We ran r2SCAN on the (011) surface plane of hafnium niobium carbide (HfNb2C2) (Immm, No. 71) (Nb termination above C) and found that its surface energy is 2.61 J/m².

We ran r2SCAN+rVV10 on barium magnesium antimonide (BaMg2Sb2) (P-3m1, No. 164) and found that its formation energy is -0.96 eV per atom.

We ran r2SCAN+rVV10 with HSE06 band edges on the V_S defect in ordered Hg0.5Cd0.5S (Pna21, No. 33) (site 4a at 0.08 0.62 0.63) (remark: further charges may be stable) and found that its transition level above valence band (+2/0) is 0.68 eV and its transition level below conduction band (+2/0) is 0.64 eV.

We ran r2SCAN on the (114) surface plane of Zr-In compound ZrIn3 (I4/mmm, No. 139) (ZrIn3 termination above ZrIn3) and found that its tensile surface stress averaged over directions is 2.3 N/m.